Computed values

Formula & Symmetry & Case & Theory & Remark & Result \\
\hline
27R-carborundum & - & Si-site vacancy, 3a site at (0, 0, 0.44) & r²SCAN with HSE06 band edges & - & zero-phonon line energy E$_{ZPL}$ for capture of an electron by the defect with charge +2 1.59 eV; Franck–Condon shift for electron capture at charge +2 0.33 eV; average phonon energy ⟨ħω⟩ for electron trapping at a defect of charge +2 94 meV; lower-bound estimate of the Huang–Rhys parameter S for electron trapping in charge state +2 3.6; classical electron capture barrier ΔE$_{b}$ (initial charge +2) 1.17 eV; vertical emission energy for radiative electron capture by the +2 state 1.25 eV \\
N$_{5}$Si$_{3}$Y & P2$_{1}$2$_{1}$2$_{1}$ & substitutional C impurity at the N site, 4a site at (0.23, 0.15, 0.98) & DFT-HSE06 & - & transition level ε(0/+1) measured from the VBM 0.81 eV; donor ionization energy (0/+1) 4.33 eV; acceptor ionization energy (-1/0) 1.61 eV; transition level ε(-1/0) measured down from the CBM 3.54 eV \\
bixbyite diindium trioxide & - & Ge–C defect pair ($\mathrm{Ge_{In}}$–$\mathrm{C_{O}}$) & DFT-HSE06 & the host may rearrange around C_O–Ge_In(+7); C_O–Ge_In(+7) may not be converged; C_O(+6) may not be converged & complex binding energy (($\mathrm{C_{O}}$-$\mathrm{Ge_{In}}$)$^{+7}$ formed from $\mathrm{C_{O}}^{+6}$ + $\mathrm{Ge_{In}}^{+1}$, isolated defects minus complex) -1.33 eV \\
ordered Ga$_{0.25}$Al$_{0.75}$N & P$\bar{4}$3m & substitutional O impurity at the N site, growth conditions most conducive to defect formation & r²SCAN with HSE06 band edges & further charges may be stable & defect formation energy at mid-gap 0.18 eV \\
RuOF2 & Immm & (001) surface, ending in F over RuO & r²SCAN+rVV10 & - & surface energy σ 0.20 J m-2 \\
Ga4Sb3As & P-43m & Sb on Ga's site & r²SCAN+rVV10 with HSE06 band edges & further charges may be stable & no. of unpaired e⁻ (charge +2) 0.00; no. of unpaired e⁻ (charge +1) 1 \\
Pd4Si & Cmmm & (110) surface, ending in Pd over Pd and Si & DFT-r2SCAN & - & perpendicular relaxation of the outermost palladium atoms away from the slab's central plane -0.12 Å \\
ordered CuGaTe$_{0.5}$Se$_{1.5}$ & C2 & (11$\bar{1}$) surface, CuGaTeSe termination above Cu, from the bulk band edges & DFT-HSE06 & - & electron affinity 4.13 eV \\
CaF2 & Fm-3m & La on Ca's site next to a vacancy of Ca & DFT-HSE06 & the host may rearrange around La_Ca–v_Ca(+1) & spin magnetic moment in the +1 charge state 0 μB \\
rubidium fluoroborate (RbBF$_{4}$) & Pnma & neutral B-site vacancy, B-rich limit & DFT-r2SCAN & - & E$_{f}$ (unrelaxed) 14.82 eV; ΔM$_{net}$ 1 μB \\
CLaO & C2/m & substitutional Cl impurity at the O site, growth conditions most conducive to defect formation & r²SCAN with HSE06 band edges & - & formation energy in the +1 charge state with the Fermi level at the valence band maximum -1.45 eV \\
zinc-blende aluminium arsenide & - & O–Be defect pair ($\mathrm{O_{As}}$–$\mathrm{Be_{Al}}$) & DFT-HSE06 & - & spin magnetic moment in the 0 charge state 0 μB \\
CaMg$_{4}$Sn$_{2}$ & P4$_{2}$/mnm & (110) surface, 2 Mg termination above Sn and, on the other side, Ca$_{2}$Sn$_{2}$ termination above 2 Mg & DFT-r2SCAN & - & mean E$_{surf}$ 0.74 J m-2; isotropic part of the mean tensile surface stress 0.3 N/m \\
YZn3N3 & P63/mmc & Cr on Zn's site & DFT-HSE06 & - & transition level ε(+1/+2) measured from the VBM 0.64 eV; transition level ε(+1/+2) measured down from the CBM 1.21 eV; transition level ε(0/+1) measured from the VBM 1.08 eV; donor ionization energy (0/+1) 0.76 eV \\
Mg$_{3}$MoN$_{4}$ & Pmn2$_{1}$ & substitutional Fe impurity at the Mg site, Wyckoff position 4b (0.25, 0.33, 0.5), chemical potentials fixed by the host's decomposition products & r²SCAN with HSE06 band edges & - & formation energy in the -2 charge state with the Fermi level at the valence band maximum 10.12 eV \\
La$_{5}$Li$_{5}$N$_{12}$Si$_{4}$ & P$\bar{4}$b2 & (110) surface, half a plane of La$_{4}$N$_{4}$ termination above N, from the bulk band edges & DFT-HSE06 & - & electron affinity 0.36 eV \\
Ba2GeSb4S10 & P42/mbc & K on Ba's site & DFT-HSE06 & - & transition level ε(-1/+1) measured from the VBM 0.30 eV; transition level ε(-1/+1) measured down from the CBM 1.55 eV \\
fergusonite YNbO4 & C2/c & interstitial Nb & r²SCAN with HSE06 band edges & - & no. of unpaired e⁻ (charge -1) 0.00 \\
CuIn$_{0.125}$Ga$_{0.875}$Se$_{2}$ & I$\bar{4}$2d & chemically disordered alloy & DFT-r2SCAN & - & E$_{form}$ -0.57 eV/atom \\
monoclinic ZrO2 & P21/c & vacancy of Zr next to interstitial H & DFT-HSE06 & the host may rearrange around v_Zr–H_i(+1); the host may rearrange around v_Zr–H_i(0) & transition level ε(0/+1) measured from the VBM 1.47 eV; donor ionization energy (0/+1) 3.74 eV \\
LiBeP & P4/nmm & O on P's site, in the growth that favours it most & r²SCAN with HSE06 band edges & - & defect formation energy at mid-gap 2.04 eV \\
Bi$_{2}$O$_{9}$Sr$_{4}$ & P2$_{1}$/c & O interstitial & r²SCAN with HSE06 band edges & further charges may be stable & transition level ε(0/+1) measured from the VBM 1.10 eV; donor ionization energy (0/+1) 1.26 eV; transition level ε(-2/0) measured from the VBM 2.34 eV; transition level ε(-2/0) measured down from the CBM 0.02 eV \\
O$_{5}$SrTi$_{2}$ & Cmcm & (100) surface, O5SrTi2 termination above O5SrTi2 & DFT-r2SCAN & - & surface energy σ 0.96 J m-2 \\
V2O3(SeO3)2 & P21/c & Si on V's site, site 4e at 0.04 0.17 0.43 & r²SCAN+rVV10 with HSE06 band edges & further charges may be stable & zero-phonon line energy E$_{ZPL}$ for capture of an electron by the defect with charge 0 2.03 eV; Franck–Condon shift for electron capture at charge 0 1.00 eV; average phonon energy ⟨ħω⟩ for electron trapping at a defect of charge 0 67 meV; lower-bound estimate of the Huang–Rhys parameter S for electron trapping in charge state 0 15.0; classical electron capture barrier ΔE$_{b}$ (initial charge 0) 0.26 eV; vertical emission energy for radiative electron capture by the 0 state 1.03 eV \\